First-principles data

1. dissociation of adsorbed CH3CH2I to adsorbed C2H5 and I on Rh(111) with 1.9 preadsorbed acetylacetonate ligands per nm², 1.57 nm² cell, acac: acetylacetonate: optB88-vdW//rev-vdW-DF2 (remark: the same calculation in rev-vdW-DF2 missed its lab check on clean surfaces' barriers; any barrier to entering the layer is left out) apparent activation energy relative to the gas-phase reactant -0.77 eV
2. reaction Mo(CH2CHCH2)Cp(CO)2* → MoCp(CO)2* + CH2CHCH2* on Mo(321) precovered with 10.8 NH per nm², surface cell area 1.67 nm²: RPBE//rev-vdW-DF2 (remark: only an estimate, as no saddle converged) apparent activation energy relative to the gas-phase reactant 2.51 eV
3. the reaction IrCp(CO)2* → Ir(cyclo[CCHCHCHCH])(CO)2* + H* on Ir(111) precovered with 5.6 CO per nm², 1.61 nm² cell: rev-vdW-DF2 (remark: this method missed its lab check on clean surfaces' barriers) apparent activation energy relative to the gas-phase reactant -1.85 eV, ETS(covered) − ETS(clean), both relative to the gas phase 1.01 eV
4. reaction TiCpCl3* → Ti(cyclo[CCHCHCHCH])Cl3* + H* on Al-terminated γ-TiAl(110) precovered with 6.6 H per nm², surface cell area 1.37 nm²: RPBE//rev-vdW-DF2 (remark: the layer has a lower arrangement that the search missed; counts from the reactant's rearranged layer; the top may be too high, as its layer is in a higher form than the reactant's) apparent activation energy relative to the gas-phase reactant 0.93 eV
5. reaction Al(CH3CH(CH2)CH3)2(Cp)* → Al(CH3CH(CH2)CH3)2* + (Cp)* on Al-terminated NiAl(100): rev-vdW-DF2 (remark: this method missed its lab check; the barrier may be far too high, as the path may not begin at the reactant's lowest pose; the path may not begin at the reactant's pose) apparent activation energy relative to the gas-phase reactant -1.63 eV
6. the reaction O2* → 2 O* on Si-terminated Mo3Si(110) precovered with 17.0 O per nm², 1.35 nm² cell: optB88-vdW//rev-vdW-DF2 (remark: the same calculation in rev-vdW-DF2 missed its lab check on clean surfaces' barriers; the layer has a lower arrangement that the search missed; the surface itself rearranges; counts from the reactant's rearranged layer; the search may have missed a lower arrangement of the layer; may include a further rebuilding of the surface; any barrier to entering the layer is left out) apparent activation energy relative to the gas-phase reactant -2.64 eV
7. Ru(tmm)(CO)3(ads) → Ru(CO)3(ads) + tmm(ads) on O-precovered (8.9 per nm²) Ru(10-15), 1.69 nm² cell, tmm: trimethylenemethane: r2SCAN+rVV10//rev-vdW-DF2 (remark: the same calculation in rev-vdW-DF2 missed its lab check on clean surfaces' barriers; the layer has a lower arrangement that the search missed; the layer rearranges into a higher form than its reference, and a lower one may exist; the search may have missed a lower arrangement of the layer) apparent activation energy relative to the gas-phase reactant -2.22 eV
8. reaction NiCp(NO)* → Ni(NO)* + (Cp)* on Ni/Si-terminated NiSi(111) precovered with 2.6 Si per nm², surface cell area 1.16 nm²: rev-vdW-DF2 (remark: this method missed its lab check on clean surfaces' barriers; the path may rise further; only an estimate, as no saddle converged) apparent activation energy relative to the gas-phase reactant -0.91 eV